{"compound": "MoCoGe", "space_group": "#62", "method": "MACE-MPA-0 (machine-learned potential)", "shear modulus (Hill average) [GPa]": 69.65, "Young's modulus (Hill average) [GPa]": 188.5, "Poisson's ratio (Hill average)": 0.353, "longitudinal speed of sound in a polycrystal [km/s]": 5.704, "transverse speed of sound in a polycrystal [km/s]": 2.716, "elastic Debye temperature [K]": 383.5}